Calculated properties

Ni4FePt3 in I4/mmm, #139 by PET-OMat-S (machine-learned potential) -> volume 12.9 Å³ per atom